First-principles data

According to rev-vdW-DF2, the reaction Hf(N(CH3)2)4(NH)* → Hf(HN(CH3)2)(N(CH3)2)3N* on Hf/N-terminated HfN(100) has a N-H distance in the transition state (breaking bond) of 1.37 Å, a N-H distance in the transition state (forming bond) of 1.32 Å, a magnitude of the transition state's imaginary frequency (rigid slab) of 1455 cm-1, a net Bader charge on the adsorbate in the transition state of -1.50 e and a zero-point correction to the forward barrier of -0.05 eV.

At the GGA-PBEsol level, the band of the skeletal bend at N bonded to two C, Hf and Ru (mixed with the rock of CH3 bonded to N; the higher in wavenumber of 2 such; 2 modes per cell) at the reacting site after the step Hf(NMe2)4 → Hf(NMe2)3* + NMe2* on bare Ru(0001) (1.0 nm² cell) (remark: not checked against measurements; the product may have lower forms) shows an infrared intensity (per cell, field normal to the surface) of 2.9 km/mol.

According to r2SCAN with half a core hole, an O atom (neighbours Ga at 1.89 Å (which has 5 O), Zn at 2.07 Å (3 O), Zn at 2.07 Å (4 O), Zn at 2.12 Å (5 O), Zn at 2.32 Å (4 O); 3.16 Å from the defect) at an O vacancy (charge 0; the missing O was bonded to 1 Ga and 3 Zn; nearest metals Zn at 1.2 Å, Ga at 1.9 Å, Zn at 2.3 Å, Zn at 2.6 Å and Zn at 3.6 Å) in amorphous 2:1:2 indium-gallium-zinc oxide (1 eV broadening, energy scale calibrated to ZnO's measured peak) (remark: such values missed their lab check; a learned potential made the glass) has an onset of the O K-edge absorption (where the cross-section reaches 0.25 Mb) of 532.48 eV, a centroid of the O K-edge absorption (over 528 to 548 eV) of 539.06 eV, a peak energy of the O K-edge absorption (1st of 2 peaks) of 534.8 eV and a peak energy of the O K-edge absorption (2nd of 2 peaks) of 540.8 eV.

According to PBEsol ΔSCF on r2SCAN geometries, a vacancy–hydrogen defect pair (Va_O–H_i) in α-SnO (P4/nmm, #129) (charge +1, atom: O with 4 Sn at 2.19 to 2.29 Å, 2.6 Å from the defect) (remark: such values missed their lab check; the H fills the vacancy) has a core-level O 1s binding-energy shift (relative to the perfect crystal) of 0.22 eV.

According to r2SCAN+rVV10, the reaction Te-O + NH3 → Te-NH2 + H-O of one molecule with one Te-O bond in TeO2 in non-crystalline form (at one 1.99 Å bond picked as typical, with the attacked Te bonded to 4 O, and the leaving O to 2 Te at an angle of 123° to the bond) (remark: barely checked against measurements; a learned potential made the glass; other bonds change too; probably about 0.2 eV too low, to judge by coupled cluster on molecules; includes the molecule's move from another atom, where it may react more easily; the attacked bond doesn't fully break) has an activation barrier (from the molecule's lowest state beside the bond) of 1.58 eV.

According to r²SCAN, substitutional gold on the gallium site (AuGa) in monoclinic Ga2O3 (on the Ga site with 6 O neighbours at a mean 2.00 Å, net spin 0 μB at charge +2 and 1 μB at charge +1) (remark: such barriers missed their lab check, and real ones can be far lower) has a Marcus capture barrier (electron capture at charge +2) of 0.37 eV.

At the optB86b-vdW on r2SCAN geometries level, chromium diffusion via vacancies in Al3Ti (I4/mmm, #139) (starting from Cr on Al's site and a vacancy of Al, whose lowest pair has Cr moved to Ti's site) (remark: not checked against measurements; the host rearranges differently round the pair and the lone vacancy) shows a solute-vacancy binding energy (positive if they attract) of 0.46 eV.

At the r²SCAN level, a Ge vacancy near the interface of Al2O3 on Ge(001) (0.6 Å into the Ge from interface 1, the upper (001) face of Ge against Al2O3, at a site bonded to 2 Ge + 2 O) (remark: one site in one model; the defect moves or rebonds away from this site; includes a wider rearrangement of the stack; the carrier is trapped on other atoms nearby; its rebonding leaves an atom further out short of a bond; not converged with the cell's size; the same calculation in HSE06 missed its lab check) shows an effective correlation energy U (charge -2) of 0.50 eV.

According to PBEsol ΔSCF on r2SCAN+rVV10 geometries, a Cl atom (bonded to Al of the surface; one of 2 alike) of reacted WOCl4 (split into Cl2OW (on Al and O) and 2 × Cl (on Al)) on clean (0001) face of Al2O3 in the alpha phase (coverage 0.73 per nm²) (remark: not checked against measurements; other products may be lower) has a core-level Cl 2p3/2 binding-energy shift (relative to Cl bonded to W in gaseous WOCl4) of -2.98 eV.

According to r2SCAN-D4/SMD//B3LYP-D4, the aqueous cleavage of the Si-N bond of Si(NHSiH3)(NH2)2-NHSiH3 (a cluster model of silicon nitride) by F⁻ with NH4⁺ (3 further explicit waters, etchant at 1 mol/L, its parts already together, associative path) (remark: this method missed its lab check) has a Gibbs energy of the product complex relative to the separated reactants (25 °C) of -45.2 kJ/mol.

At the DLPNO-CCSD(T)/CBS//B3LYP-D4 plus ωB97M-V/SMD solvation level, the aqueous reaction H2O + Si(OH)3(Si(OH)3) → SiH(OH)3 + Si(OH)4 (undissociated molecules at 1 mol/L in pure water, no explicit solvent) (remark: checked against only a few measurements) shows a Gibbs energy of reaction at 25 °C of -141.4 kJ/mol.

According to r2SCAN+rVV10, the etch step (*O)Si(OH)3 + H2O(g) + H2O(g) → *OH + H2O(g) + Si(OH)4(g) (H2O breaking the last Si-O back bond, with a second H2O as the proton's relay; once the site has reacted with 2 H2O) on noncrystalline SiO2 surface with 4.1 OH per 100 Å² (at the Si that starts bonded to O at 1.62, O at 1.63, O at 1.63 and O at 1.63 Å, whose 1.63 Å bond breaks, 1.45 nm² cell) (remark: one patch of a glass that a learned potential made; one site of one small amorphous model; the saddle may be that of another motion; the surface is metastable, as it has a lower form) has a Si-O distance at the transition state (a bond that the reaction forms) of 1.72 Å, a O-H distance at the transition state (a bond that the reaction forms, shorter of two) of 0.98 Å, a O-H distance at the transition state (a bond that the reaction forms, longer of two) of 1.05 Å, a O-H distance at the transition state (a bond that the reaction breaks, shorter of two) of 1.47 Å, a O-H distance at the transition state (a bond that the reaction breaks, longer of two) of 1.98 Å and a Si-O distance at the transition state (a bond that the reaction breaks) of 1.92 Å.

According to RPBE, an O vacancy near the interface of amorphous Al2O3 on amorphous SiO2 (6.1 Å into the amorphous SiO2 from interface 1, total charge 0, reaction: among the atoms of Si-Si + a free H atom, a step that forms Si-H) (remark: one path at one site in one model; may include a change elsewhere in the stack; the start is hardly a minimum; not checked against measurements) has a reaction energy (final less initial state) of -3.12 eV.

According to r2SCAN molecular dynamics, one impact of a neutral 25 eV Ar atom on silicon (100) (clean p(2×2) buckled-dimer starting surface, added fluorine coverage 8.5 nm⁻²) (incident along the normal, aimed at a point 0.1 Å from the highest Si atom, on a line that passes 0.78 Å from F 1.4 Å above the top and 0.10 Å from Si at the top, slab at 0 K, depths below the host's highest atom, negative above it) (remark: one trajectory, not a mean) has a kinetic energy of the slab (at 93.5 fs) of 12.49 eV, a kinetic energy of the slab (at 178.2 fs) of 4.82 eV, a kinetic energy of the slab (at 262.2 fs) of 7.27 eV, a kinetic energy of the slab (at 387.8 fs) of 7.89 eV, a kinetic energy of the slab (at 471.2 fs) of 7.55 eV and a kinetic energy of the slab (at 512.7 fs) of 6.67 eV.

At the r²SCAN level, Pbca-Hf0.5Zr0.5O2 (antipolar orthorhombic polymorph) (clamped to the polar phase's (011) plane at -2% biaxial strain, in its own lowest orientation, one quasi-random Hf16Zr16O64 cell) (remark: not checked against measurements) shows a shortest edge of the pseudocubic cell of 5.029 Å, a middle edge of the pseudocubic cell of 5.070 Å and a longest edge of the pseudocubic cell of 5.161 Å.

At the r2SCAN+rVV10 level, a Si atom (bonded to 3 H and N) of intact adsorbed SiH3(NiPr2) on fluorinated monoclinic HfO2(-111), with 18.3 F per nm² (coverage 0.76 per nm²) (remark: the surface is metastable, as it has a lower form; a bond of the surface opens) shows a shortest bond length Si-H of 1.47 Å, a longest bond length Si-H of 1.56 Å, a bond length Si-N of 1.68 Å and a height above the adsorbate-free surface's top heavy atom of 1.3 Å.

According to r²SCAN, a Ga atom (bonded to 4 O; 3.83 Å from the defect) at an O vacancy holding one H (charge -1; as H on metal; the missing O was bonded to 3 Ga; nearest metals Ga at 1.5 Å, Ga at 1.5 Å, Ga at 1.8 Å, Ga at 3.3 Å and Ga at 3.5 Å) in amorphous Ga-Zn-O with Ga:Zn = 5:1 (remark: such values missed their lab check; a learned potential made the glass; metals trap two of the electrons) has a quadrupole coupling C_Q of ⁷¹Ga of -16.4 MHz and a field-gradient asymmetry η of 0.39.

At the BEEF-vdW on rev-vdW-DF2 geometries level, an ordered monolayer of the carboxylic acid C11H5F17O2 (R-COOH → RCOO* + ½ H2, R = 1H,1H,2H,2H-perfluorodecyl) on clean Pd(111) (remark: not checked against measurements; r2SCAN+rVV10's magnetism here may be an artefact; a small difference, which magnifies errors; at one density or more, without spin, though the layer may be magnetic) shows a reaction energy per added molecule (on going from 2.54 to 3.05 per nm², negative if favourable) of -1.2 eV.

At the r²SCAN level, a Ga atom (with a share of the trapped electrons; neighbours O at 1.85, 1.87 and 1.94 Å; nearest metal Ga at 2.59 Å; 3.73 Å from the defect) at interstitial H (charge -1; as a hydroxyl; nearest metals Zn at 2.2 Å, Zn at 2.4 Å, Ga at 2.5 Å, Ga at 3.0 Å and Ga at 3.0 Å) in amorphous Ga-Zn oxide (Ga:Zn = 1:1) (remark: a learned potential made the glass; metals trap two of the electrons; includes a lasting rearrangement of the glass) shows a gain of s electrons in the atom's sphere (relative to the same atom without the defect) of 0.08.

At the GGA-PBEsol level, HfO2 in the polar orthorhombic (Pca2₁) phase with anion-site C (3.12%) and compensating vacancies on 3.12% of the O sites (stress-free, Hf32C2O60 cell, single domain, axis 1 the long one and 3 along the polarization as counted from fluorite) (remark: not checked against measurements) shows a piezoelectric constant d33 of -2.1 pm/V, a piezoelectric constant d31 of -2.0 pm/V, a piezoelectric constant d32 of -1.5 pm/V, a piezoelectric constant d15 of -0.1 pm/V, a piezoelectric constant d24 of 8.8 pm/V and a piezoelectric constant d33,f of a clamped film (along c) of -3.28 pm/V.

At the DD-r2SCAN level, La on Hf's site next to W on Hf's site in HfZrO4 (Pc) (an ordered alloy, in its lowest form at each charge) (remark: not checked against measurements) shows a relaxation volume (charge 0) of 10.1 Å³.

According to LC-ωPBE-D3(BJ)/SMD//B3LYP-D4, the aqueous cleavage of the Ti-O bond of Ti(OH)3-OTi(OH)3 (a cluster model of TiO2) by HF2⁻ (1 further explicit water, etchant at 1 mol/L, a path on which the metal first binds the new group) (remark: this method missed its lab check; the change with temperature is unreliable; the metal has fewer neighbors than in many solids, so may react far more easily than its film; the metal may hold too few waters; with so few waters the barrier may be far off; ωB97M-V's barriers on metals are below measured ones; forms with a further bridge, which can be much lower, were left out) has a log10 of the Eyring rate per bond in s⁻¹ (80 °C, 1 mol/L of etchant) of 6.2.

At the r2SCAN+rVV10 level, the band of the N-C stretch of CH3 bonded to N (mixed with the N-C stretch of CH2 bonded to C and N; C-C stretch of CH3 bonded to C; the higher in wavenumber of 2 such; one mode per cell) at the reacting site before the step N-Hf(NH2)(NEtMe)2* + NH3 → N-Hf(NH2)2(NEtMe)* + HNEtMe (earlier: Hf(NEtMe)4 binds at N-H and loses NEtMe as HNEtMe, then NH3 replaces the grafted group's NEtMe with NH2, releasing HNEtMe) on (0001) face of beta-Si3N4 carrying 6.0 NH2 sites and 6.0 NH sites per nm² (1.5 nm² cell) (remark: such values missed their lab check in r2SCAN+rVV10) shows a harmonic wavenumber of 1134 cm-1.

At the HISS level, interstitial O in the near-interface region of the Al2O3/GaN(0001) system (3.8 Å into the amorphous Al2O3 from interface 1, the Ga face, (0001), of GaN against Al2O3, bonded to 2 Al + 1 O at charge 0, bonded to 3 Al at charge -2) (remark: one site in one model; shallow levels aren't counted) shows a stable charge with the Fermi level at the VBM of GaN of 0.00 e and a stable charge with the Fermi level at the CBM of GaN of -2 e.

At the HSE06 on r2SCAN geometries level, an H atom (of a hydroxyl; nearest O at 0.983 and 1.76 Å; its O has Zn at 1.94 Å (which has 4 O), Zn at 2.03 Å (4 O), Zn at 2.26 Å (4 O)) at interstitial H (charge +1; as a hydroxyl; nearest metals Zn at 2.2 Å, Zn at 2.4 Å, Zn at 2.4 Å, Zn at 2.7 Å and In at 2.7 Å) in amorphous In-Zn oxide (In:Zn = 1:5) (remark: such values missed their lab check, which had only other elements; a learned potential made the glass; includes a lasting rearrangement of the glass) shows a quadrupole coupling C_Q of ²H of 0.235 MHz and a field-gradient asymmetry η of 0.06.

At the TASK on r2SCAN geometries level, P-4m2 GaAlAs2 with 3.4×10²⁰ Si atoms/cm³ occupying 3.12% of the Al positions (ordered alloy, periodic array of neutral dopants, at the undoped r2SCAN lattice, no spin-orbit coupling) (remark: not checked against measurements) shows a shift of the valence band edge on doping (aligned at the host's cores) of -0.015 eV, a spectral weight kept by the valence band edge of 99 %, a share of the valence band edge on Si of 0.1 %, a shift of the conduction band edge on doping (aligned at the host's cores) of -0.042 eV, a spectral weight kept by the conduction band edge of 97 % and a share of the conduction band edge on Si of 1.0 %.

According to HSE06 on r2SCAN geometries, an H atom (neighbours Ga at 1.65 Å (which has 4 O), In at 2.29 Å (5 O); nearest O at 2.63 and 2.63 Å) at an O vacancy holding one H (charge 0; as H on metal; the missing O was bonded to 2 In and 2 Ga; nearest metals Ga at 2.0 Å, Ga at 2.0 Å, In at 2.5 Å, In at 2.5 Å and In at 3.5 Å) in amorphous In-Ga-Zn oxide (In:Ga:Zn = 2:3:1) (remark: not checked against measurements; a learned potential made the glass; this form is never the stable one in HSE06) has an isotropic ¹H hyperfine coupling of 84 MHz, a principal ¹H hyperfine value (smallest in size) of 77.0 MHz, a principal ¹H hyperfine value (middle in size) of 80.0 MHz and a principal ¹H hyperfine value (largest in size) of 96.0 MHz.

At the r²SCAN level, Cd migration by the vacancy mechanism in TaB2 (P6/mmm) (on Ta's site, paired with a vacancy of Ta) (remark: not checked against measurements; the ideal crystal is unstable in this method; a structure wasn't relaxed in its final electronic state) shows a solute-vacancy binding energy (positive if they attract) of 0.05 eV.

According to r2SCAN+rVV10, the band of the symmetric Ga-N stretch of NH bonded to three Ga (7 modes per cell) on GaN(10-10) with OH and H coadsorbed one per site on all first-layer Ga and N atoms respectively (1.0 nm² cell) has a mean length of the stretching bonds of 1.944 Å and a Cartesian force constant between the bond's two atoms (along the bond) of 9.0 eV/Å².

According to ωB97M-V//ωB97X-D3(BJ), the product complex of the vapor-phase ligand redistribution RhCl3 + SiH2Cl2 → RhHCl2 + SiHCl3 (singlet) (remark: not checked against measurements; a ground state's spin is unsure) has an enthalpy at 298 K relative to the separated reactants of -200.1 kJ/mol.

At the LAK on r2SCAN geometries level, an O atom (bonded to 3 Ga; to 2 Ga without the defect; 3.98 Å from the defect) at interstitial H (charge +1; as a hydroxyl; nearest metals Ga at 2.5 Å, Ga at 2.6 Å, In at 2.8 Å, Ga at 2.8 Å and Ga at 2.8 Å) in amorphous In-Ga-O with In:Ga = 1:5 (remark: such values missed their lab check; a learned potential made the glass; includes a lasting rearrangement of the glass) shows a quadrupole coupling C_Q of ¹⁷O of 4.85 MHz.

At the HSE level, S on C's site next to interstitial F in 4H-SiC (P63mc) (4H polytype, charge 0, spin 1/2, on the hexagonal site of C, about Cs symmetry, nucleus: F with 3 Si at 1.88 to 1.95 Å, part of the defect, 4.38 Å from the atom with the most spin) (remark: probably depends on the cell's size) shows a net spin on the atom (in its Voronoi cell) of 0.004 electrons and a net p spin on the atom (in its PAW sphere) of 0.001 electrons.